First-principles data

| crystal | space group | theory | result |
|---|---|---|---|
| 2H-barium manganite | P6$_{3}$/mmc | r²SCAN+U | E$_{form}$ -2.54 eV atom⁻¹ |
| TlRh2O4 | Pmmn | DFT-r2SCAN | bulk modulus B$_{0}$ 85 GPa |